| formula | space group | theory | magnetic moment [μB per atom] |
|---|---|---|---|
| Rb2Pd3CrO6 | R-3m | r²SCAN | 0.17 |